DFT results

Formula & Space group & Theory & Bulk modulus B0 [GPa] \\
\hline
In2SeBr4 & I4/mmm, No. 139 & PBEsol & 16 \\
EuTi2Ir2 & I4/mmm, No. 139 & r2SCAN & 136 \\
B4N2PAs & P3m1 & PET-OMat-S (machine-learned potential) & 194 \\
MgZn2SeTeS & Cm, No. 8 & PBEsol & 56 \\
Al5N3PAs & Imm2, No. 44 & PBEsol & 133 \\
CdGa4Bi4Se & R3m, No. 160 & PET-OMat-S+D3(BJ) (machine-learned potential) & 41 \\
ScHfNbO6 & P-31c, No. 163 & PBEsol & 176 \\
EuAl2GaSi & I4mm, No. 107 & HSE06 & 63 \\
Hf2VSe4Te2 & P3m1, No. 156 & rVV10 & 33 \\
CuGa3P2Se2 & P-4m2, No. 115 & SG4 & 78 \\
Co9CuPd2 & Immm, No. 71 & EAM (force field) & 167 \\
Ag2Sc2S3Se & C2 & PBEsol & 61 \\
LiTiRuSb & F-43m, No. 216 & PBEsol & 152 \\
V2Ru & I4/mmm, No. 139 & r2SCAN & 253 \\
CaTi2N3 & Immm, No. 71 & PBEsol & 181 \\
NbTa2C2 & R-3m, No. 166 & PET-OMAD-S (machine-learned potential) & 242 \\
NaLi3H4 & Pm-3m, No. 221 & PET-OMAD-S (machine-learned potential) & 39 \\
TaNbSi2C4 & P3m1, No. 156 & HSE12s & 218 \\
SrAuZn2Ga & Imm2, No. 44 & PBEsol & 67 \\
Pd7Fe & Fm-3m, No. 225 & MACE-MPA-0 (machine-learned potential) & 160 \\
BaPt2Zn2 & I4/mmm, No. 139 & PET-OMAD-S (machine-learned potential) & 94 \\
Pt4Al3Ge & Pm, No. 6 & PET-OMAD-S (machine-learned potential) & 151 \\
KLiMgTe2 & I-4m2 & PBEsol & 20 \\
Sc2NiZn3 & R-3m, No. 166 & PBEsol & 108 \\